{"compound": "W", "space_group": "Im-3m", "method": "PET-OMat-S (machine-learned potential)", "Hill shear modulus [GPa]": 141.7, "Young's modulus (Voigt–Reuss–Hill average) [GPa]": 366.2, "single-crystal elastic constant C11 [GPa]": 490.4, "single-crystal elastic constant C12 [GPa]": 194.3, "single-crystal elastic constant C44 [GPa]": 137.7, "Poisson's ratio from the Hill-averaged bulk and shear moduli": 0.292, "expt.": "shear modulus = 158 GPa, Young's modulus = 400 GPa (wire), C11 = 501 GPa (bcc, single crystal, 298 K), C12 = 199 GPa (single crystal, 298 K), C44 = 151.4 GPa (single crystal), Poisson's ratio = 0.28 (bulk)"}
{"compound": "ordered Ge₀.₇₅Si₀.₂₅", "space_group": "R3m, no. 160", "system": "-3% biaxial strain in the (10-10) plane", "method": "r²SCAN", "remark": "without LO-TO splitting", "highest-frequency Γ mode without LO–TO splitting [1/cm]": 429}
{"compound": "ordered Sc₀.₅In₀.₅N", "space_group": "R3̄m, no. 166", "system": "-3.6% biaxial strain in the (0001) plane", "method": "mBJ", "calculated band gap E_g [eV]": 2.53}
{"compound": "wurtzite MgTe", "space_group": "P63mc", "system": "-1% biaxial strain in the (0001) plane", "method": "r²SCAN", "calculated band gap E_g [eV]": 3.16, "expt.": "unstrained MgTe (β, wurtzite, P63mc): band gap = 3.49 eV (direct)"}
{"compound": "Ta6GaAl", "space_group": "Pm-3", "method": "GGA-PBEsol", "electronic density of states near the Fermi level (within about 0.2 eV) [states/eV per atom]": 1.294}
{"compound": "KNaTa2O6", "space_group": "P4/mmm", "method": "GGA-PBE", "mean atomic volume [Å^3/atom]": 12.8}
{"compound": "InGa2N3", "space_group": "I-4m2", "system": "+1% biaxial strain in the (001) plane", "method": "CHGNet 0.3.0 (machine-learned potential)", "E_strain [meV per atom]": 0.767, "mean in-plane stress (negative in compression) [GPa]": 0.917}
{"compound": "PdIn", "space_group": "Pm3̄m, no. 221", "method": "MACE-MPA-0 (machine-learned potential)", "mean atomic volume [Å^3/atom]": 17.8}
{"compound": "ReMoSSe₃", "space_group": "P3m1, no. 156", "method": "PBE+D3(BJ)", "electronic density of states near the Fermi level (within about 0.2 eV) [states/eV per atom]": 0.578, "largest atomic spin magnetic moment [Bohr magnetons]": 0.015}
{"compound": "germanium(IV) selenide", "space_group": "I4̄2d, no. 122", "system": "+4.5% uniaxial strain along [001]", "method": "PET-OMat-S (machine-learned potential)", "lowest zone-center optical phonon frequency (negative if imaginary) [1/cm]": 46.31}
{"compound": "MoCo₂Al", "space_group": "Fm3̄m, no. 225", "system": "+3% uniaxial strain along [001]", "method": "DFT-LDA", "density ρ [g/cm^3]": 8.380, "mean nearest-neighbour distance [Å]": 2.494, "min. Al–1NN distance [Å]": 2.494, "longest Al–neighbour distance in the first coordination sphere [Å]": 2.494, "mean lateral strain ε_lat [%]": -1.597}
{"compound": "cubic double perovskite Ba₂CdOsO₆", "system": "at 3 GPa", "method": "HSEsol", "largest atomic spin magnetic moment [Bohr magnetons]": 0.925}
{"compound": "Mg₃GaAlO₆", "space_group": "R3m, no. 160", "system": "+1.5% uniaxial strain along [0001], other dimensions held", "method": "r²SCAN", "mean nearest-neighbour distance [Å]": 1.945, "min. Al–1NN distance [Å]": 2.052, "longest Al–neighbour distance in the first coordination sphere [Å]": 2.052}
{"compound": "Mg₂CdZn₃O₆", "space_group": "P3m1, no. 156", "system": "+1% biaxial strain in the (0001) plane", "method": "GGA-PBE", "mean atomic volume [Å^3/atom]": 13.2}
{"compound": "CsTlBr₃", "space_group": "Pm3̄m, no. 221", "system": "+1.5% uniaxial strain along [110]", "method": "PET-OMAD-S (machine-learned potential)", "mean atomic volume [Å^3/atom]": 37.6}
{"compound": "Sn₂HfTiO₆", "space_group": "Fm3̄m, no. 225", "method": "MACE-MPA-0 (machine-learned potential)", "formation enthalpy [eV per atom]": -2.46}
{"compound": "KLiBi2O6", "space_group": "R3", "method": "GGA-PBEsol", "remark": "doubtful", "harmonic average of the effective mass of holes over crystal directions [mₑ]": 2.726}
{"compound": "In₆Ga₆TeS₂Se₉", "space_group": "P31m, no. 157", "system": "+1.2% biaxial strain in the (0001) plane", "method": "PBE+D3(BJ)", "E_strain [meV per atom]": 1.936, "mean in-plane stress (negative in compression) [GPa]": 1.049}
{"compound": "Cd₃PAs", "space_group": "Cmme, no. 67", "method": "PET-OMat-S (machine-learned potential)", "K_0 [GPa]": 48}
{"compound": "NaGe₂", "space_group": "P3̄m1, no. 164", "method": "WC", "lowest zone-center optical phonon frequency (negative if imaginary) [1/cm]": 113.5}
{"compound": "Cu₃Te₂Se", "space_group": "P6̄m2, no. 187", "method": "GGA-PBEsol", "mean atomic volume [Å^3/atom]": 22.8}
{"compound": "ordered ZnS₀.₈Se₀.₂", "space_group": "R3m, no. 160", "method": "Stillinger-Weber (force field)", "remark": "without LO-TO splitting", "highest-frequency Γ mode without LO–TO splitting [1/cm]": 467}
{"compound": "Mg₂ZnTe₃", "space_group": "I4̄m2, no. 119", "method": "PET-MAD-S 1.6 (machine-learned potential)", "mean atomic volume [Å^3/atom]": 31.9}
{"compound": "ordered Ge₀.₅Sn₀.₅O₂", "space_group": "Cmmm, no. 65", "method": "GGA-PBE", "density ρ [g/cm^3]": 6.365, "mean nearest-neighbour distance [Å]": 1.952, "lattice parameter a [Å]": 6.524, "length of lattice vector b [Å]": 6.637, "c [Å]": 3.077, "mean distance d_avg of the 6 nearest atoms from the Sn site [Å]": 2.064}
{"compound": "SrLaFe₂O₆", "space_group": "P4/mmm, no. 123", "system": "no spin", "method": "WC", "electronic density of states near the Fermi level (within about 0.2 eV) [states/eV per atom]": 1.396}
{"compound": "PbSi₃C₂Ge₂", "space_group": "P3m1, no. 156", "system": "at 2 GPa", "method": "rev-vdW-DF2", "calculated band gap E_g [eV]": 0.00}
{"compound": "Lu4CoGa12", "space_group": "Im-3m", "method": "GGA-PBE", "magnetic moment [μB per atom]": 0.00}
{"compound": "MnFeNiO₄", "space_group": "Imma, no. 74", "system": "at 7.5 GPa", "method": "CHGNet 0.3.0 (machine-learned potential)", "mean atomic volume [Å^3/atom]": 10.4}
{"compound": "PbCdSe₂", "space_group": "Cm, no. 8", "method": "GGA-PBEsol", "mean atomic volume [Å^3/atom]": 25.2}
{"compound": "MgPb₄Se₃Te₂", "space_group": "Cm, no. 8", "system": "+2.25% shear strain between [100] and [010]", "method": "SevenNet-l3i5 (machine-learned potential)", "E_strain [meV per atom]": -3.690, "shear component of the stress tensor [GPa]": 0.275}
{"compound": "Heusler LiAg₂In", "method": "GGA-PBEsol", "electronic density of states near the Fermi level (within about 0.2 eV) [states/eV per atom]": 0.273, "average v_F [10⁵ m/s]": 12.57, "Drude ħω_p (rms average over x, y and z) [eV]": 8.219, "orientation-averaged ρλ product [10⁻¹⁶ Ω m²]": 9.411}
{"compound": "hafnium(IV) sulfide", "system": "2D form", "method": "GGA-PBEsol", "electron affinity χ [eV]": 5.18}